Calculated properties

Task: estimate the r2SCAN result for LaPdAl2 (No. 63).
Answer: electrons per atom (filled shells, La 5d) 2.1, band centre from the Fermi level (filled shells, La 5d) -1.90 eV, electrons per atom (filled shells, La 4f) 0.1, band centre from the Fermi level (filled shells, La 4f) -1.57 eV, electrons per atom (filled shells, Pd 4d) 9.3 and band centre from the Fermi level (filled shells, Pd 4d) -3.63 eV

Q: What does r2SCAN give for V2Cr4Ga3C3 (No. 15)?
A: The electrons per atom (filled shells, Ga 4p) is 2.2, the band centre from the Fermi level (filled shells, Ga 4p) is -3.71 eV, the electrons per atom (filled shells, C 2p) is 3.2 and the band centre from the Fermi level (filled shells, C 2p) is -4.82 eV.

Task: estimate the r2SCAN result for Zr2ZnN (No. 63).
Answer: electrons per atom (filled shells, Zr 4d) 2.9, band centre from the Fermi level (filled shells, Zr 4d) -2.61 eV, electrons per atom (filled shells, Zn 3d) 9.9, band centre from the Fermi level (filled shells, Zn 3d) -7.23 eV, electrons per atom (filled shells, N 2p) 4.1 and band centre from the Fermi level (filled shells, N 2p) -5.22 eV

Task: estimate the r2SCAN result for CaCu2Zn3 (No. 191).
Answer: electrons per atom (filled shells, Cu 3d) 9.8, band centre from the Fermi level (filled shells, Cu 3d) -3.18 eV, electrons per atom (filled shells, Zn 3d) 10 and band centre from the Fermi level (filled shells, Zn 3d) -7.53 eV

Task: estimate the r2SCAN result for SrCeV2O8 (No. 119).
Answer: electrons per atom (filled shells, O 2p) 4.8 and band centre from the valence band top (filled shells, O 2p) -1.78 eV

Task: estimate the r2SCAN+rVV10 result for Sr4Zn3Sb8 (No. 121).
Answer: electrons per atom (filled shells, Zn 3d) 10, band centre from the Fermi level (filled shells, Zn 3d) -7.34 eV, electrons per atom (filled shells, Sb 5s) 1.8, band centre from the Fermi level (filled shells, Sb 5s) -8.90 eV, electrons per atom (filled shells, Sb 5p) 4.1 and band centre from the Fermi level (filled shells, Sb 5p) -2.14 eV

Q: What does r2SCAN give for LaNiGeSi (No. 63)?
A: The electrons per atom (filled shells, Ge 4s) is 1.3, the band centre from the Fermi level (filled shells, Ge 4s) is -8.68 eV, the electrons per atom (filled shells, Ge 4p) is 2.8, the band centre from the Fermi level (filled shells, Ge 4p) is -2.92 eV, the electrons per atom (filled shells, Si 3p) is 2.9 and the band centre from the Fermi level (filled shells, Si 3p) is -3.46 eV.

Q: What does r2SCAN+U give for CuFeF5 (P-1)?
A: The electrons per atom (filled shells, Cu 3d) is 9.1, the band centre from the valence band top (filled shells, Cu 3d) is -2.13 eV, the electrons per atom (filled shells, Fe 3d) is 5.5, the band centre from the valence band top (filled shells, Fe 3d) is -4.97 eV, the electrons per atom (filled shells, F 2p) is 5.7 and the band centre from the valence band top (filled shells, F 2p) is -2.27 eV.

Task: estimate the r2SCAN+U result for Rb2CoO3 (No. 64).
Answer: electrons per atom (filled shells, Rb 4p) 6.0, band centre from the valence band top (filled shells, Rb 4p) -9.59 eV, electrons per atom (filled shells, Co 3d) 6.8, band centre from the valence band top (filled shells, Co 3d) -4.77 eV, electrons per atom (filled shells, O 2p) 5.1 and band centre from the valence band top (filled shells, O 2p) -1.88 eV

Task: estimate the r2SCAN result for Zr6C2O3N (No. 12).
Answer: electrons per atom (filled shells, N 2p) 4.1 and band centre from the Fermi level (filled shells, N 2p) -5.59 eV

Q: What does r2SCAN give for Au3SbS3 (No. 161)?
A: The electrons per atom (filled shells, Au 5d) is 9.6, the band centre from the valence band top (filled shells, Au 5d) is -3.09 eV, the electrons per atom (filled shells, Sb 5s) is 1.8, the band centre from the valence band top (filled shells, Sb 5s) is -8.42 eV, the electrons per atom (filled shells, Sb 5p) is 2.5 and the electrons per atom (filled shells, S 3p) is 4.6.

Task: estimate the r2SCAN result for LaYCu10 (No. 47).
Answer: electrons per atom (filled shells, La 5d) 2.5, band centre from the Fermi level (filled shells, La 5d) -2.83 eV, electrons per atom (filled shells, La 4f) 0.2, band centre from the Fermi level (filled shells, La 4f) -2.50 eV, electrons per atom (filled shells, Y 4d) 2.2 and band centre from the Fermi level (filled shells, Y 4d) -2.83 eV

Task: estimate the r2SCAN result for CaLaPdGa (No. 38).
Answer: electrons per atom (filled shells, La 5d) 2.2, band centre from the Fermi level (filled shells, La 5d) -1.81 eV, electrons per atom (filled shells, La 4f) 0.2, band centre from the Fermi level (filled shells, La 4f) -1.60 eV, electrons per atom (filled shells, Pd 4d) 9.3 and band centre from the Fermi level (filled shells, Pd 4d) -3.28 eV

Q: What does r2SCAN give for AgIn5Ga2 (No. 63)?
A: The electrons per atom (filled shells, Ga 4s) is 1.3, the band centre from the Fermi level (filled shells, Ga 4s) is -5.69 eV, the electrons per atom (filled shells, Ga 4p) is 2.0 and the band centre from the Fermi level (filled shells, Ga 4p) is -3.88 eV.

Q: What does r2SCAN give for Sc5RhGa4 (P4/mmm)?
A: The electrons per atom (filled shells, Ga 4p) is 2.4 and the band centre from the Fermi level (filled shells, Ga 4p) is -2.69 eV.

Q: What does r2SCAN give for YAlTeO6 (No. 163)?
A: The electrons per atom (filled shells, Te 5p) is 1.3, the band centre from the valence band top (filled shells, Te 5p) is -4.97 eV, the electrons per atom (filled shells, O 2p) is 5.0 and the band centre from the valence band top (filled shells, O 2p) is -2.09 eV.

Task: estimate the r2SCAN result for Ca3Mg2In2 (Immm).
Answer: electrons per atom (filled shells, In 5s) 1.6, band centre from the Fermi level (filled shells, In 5s) -5.29 eV, electrons per atom (filled shells, In 5p) 3.5 and band centre from the Fermi level (filled shells, In 5p) -1.43 eV

Q: What does r2SCAN+rVV10 give for C10H16N2O3S4 (No. 15)?
A: The electrons per atom (filled shells, N 2p) is 2.9, the band centre from the valence band top (filled shells, N 2p) is -7.22 eV, the electrons per atom (filled shells, S 3p) is 4.1 and the band centre from the valence band top (filled shells, S 3p) is -2.80 eV.

Q: What does r2SCAN give for Li4Pr3Ge4 (No. 71)?
A: The electrons per atom (filled shells, Pr 5d) is 2.2, the band centre from the Fermi level (filled shells, Pr 5d) is -1.67 eV, the electrons per atom (filled shells, Ge 4s) is 1.4, the band centre from the Fermi level (filled shells, Ge 4s) is -7.73 eV, the electrons per atom (filled shells, Ge 4p) is 3.3 and the band centre from the Fermi level (filled shells, Ge 4p) is -1.51 eV.

Task: estimate the r2SCAN result for Eu2GeO4(CO3) (No. 2).
Answer: electrons per atom (filled shells, Ge 4p) 1.0, band centre from the valence band top (filled shells, Ge 4p) -4.11 eV, electrons per atom (filled shells, C 2p) 1.4, band centre from the valence band top (filled shells, C 2p) -6.06 eV, electrons per atom (filled shells, O 2p) 4.8 and band centre from the valence band top (filled shells, O 2p) -2.70 eV

Task: estimate the r2SCAN+U result for Ac2CuRuO6 (No. 87).
Answer: electrons per atom (filled shells, Ru 4d) 5.8, band centre from the Fermi level (filled shells, Ru 4d) -4.38 eV, electrons per atom (filled shells, O 2p) 4.8 and band centre from the Fermi level (filled shells, O 2p) -4.32 eV

Task: estimate the r2SCAN+U result for AcCrO3 (No. 221).
Answer: electrons per atom (filled shells, O 2p) 4.9 and band centre from the valence band top (filled shells, O 2p) -3.20 eV

Task: estimate the r2SCAN result for La5CS4 (No. 87).
Answer: electrons per atom (filled shells, La 5d) 2.0, electrons per atom (filled shells, La 4f) 0.2, band centre from the Fermi level (filled shells, La 4f) -2.51 eV, electrons per atom (filled shells, C 2p) 3.2, band centre from the Fermi level (filled shells, C 2p) -1.62 eV and electrons per atom (filled shells, S 3p) 4.5

Task: estimate the r2SCAN+rVV10 result for Na2MgI2Br2 (No. 65).
Answer: electrons per atom (filled shells, I 5p) 5.7, band centre from the valence band top (filled shells, I 5p) -1.10 eV, electrons per atom (filled shells, Br 4p) 5.7 and band centre from the valence band top (filled shells, Br 4p) -1.80 eV